Simulation summary

trigonal Br3 In1 K1 (P3̄) by r2SCAN+rVV10 => K c-axis RMS displacement at 298 K 0.238 Å, rms displacement of K perpendicular to c at 298 K 0.189 Å, In c-axis RMS displacement at 298 K 0.130 Å, rms displacement of In perpendicular to c at 298 K 0.168 Å, Br c-axis RMS displacement at 298 K 0.182 Å, rms displacement of Br perpendicular to c at 298 K 0.174 Å
Sn7GeO16 (Immm) by r2SCAN meta-GGA => rms displacement u_rms of O along [100] at T = 298 K 0.077 Å, b-axis RMS displacement of O at 298 K 0.079 Å, O c-axis RMS displacement at 298 K 0.062 Å